{"formula": "intermetallic Sr₂PtCu₃", "sg": "Pmm2", "xc": "r²SCAN", "states at the Fermi level [per eV per atom]": 0.35}
{"formula": "CdP₃ (cadmium phosphide)", "sg": "Pmmn", "xc": "r²SCAN", "states at the Fermi level [per eV per atom]": 0.090}
{"formula": "La6FeBi2", "sg": "P-62m", "xc": "r²SCAN+rVV10", "states at the Fermi level [per eV per atom]": 1.29}
{"formula": "ordered Sc₃As₀.₅P₁.₅", "sg": "P2₁/m", "xc": "r²SCAN", "states at the Fermi level [per eV per atom]": 0.60}